* Ti3SiC2 in P63/mmc, interstitial Mg: r2SCAN (remark: not checked against measurements; a lower, disordered structure isn't counted; it pushes an atom of Si off its site) dissolution energy of Mg, referenced to bulk Mg 2.44 eV
* Mo3Si in Pm-3n, Ge_i center: r2SCAN (remark: not checked against measurements) dissolution energy of Ge, referenced to bulk Ge 6.56 eV
* AlTa2C in P6_3/mmc, Ir_Ta center: RPBE on r2SCAN geometries (remark: not checked against measurements) solution energy of Ir relative to bulk Ir and bulk Ta 1.90 eV
* amorphous WO3, one Ar atom, at one cell's lowest site, centred 3.2 Å from the nearest atom of the undisturbed glass, closest contact Ar to O 3.26 Å: r2SCAN on r2SCAN+rVV10 geometries (remark: not checked against measurements; a learned potential made the glass; bonds of the glass change; its cells are open ones, with large voids; counted from a lower form of the glass) binding energy of the dissolved species in the host (free gas as zero, negative if bound) -0.08 eV